CCSD(T)//ωB97X-D3(BJ) run on process CoOF(g) + e⁻ → CoO(g) + F⁺(g) + 2e⁻ (remark: not checked against measurements; some of this molecule's thresholds have a large triples correction) finished: thermochemical threshold energy at 0 K = 22.39 eV
r2SCAN ΔSCF run on reduced-density amorphous InGaZnO4 (ρ = 4.75 g cm⁻³), In atom (with a share of the trapped electrons; neighbours O at 2.10, 2.14 and 2.21 Å; nearest metal Zn at 2.63 Å; 4.96 Å from the defect) at interstitial H (charge -1; as a hydroxyl; nearest metals Zn at 2.4 Å, In at 2.7 Å, Ga at 3.0 Å, Zn at 3.4 Å and Zn at 4.0 Å) (remark: not checked against measurements; a learned potential made the glass; metals trap two of the electrons, and in HSE06 such forms are almost never as stable as charge +1; includes a lasting rearrangement of the glass; without the cell's charged background, about 0.2 eV higher per unit of positive charge) finished: core-level In 3d binding-energy shift (relative to its element's mean in the defect-free film) = -0.56 eV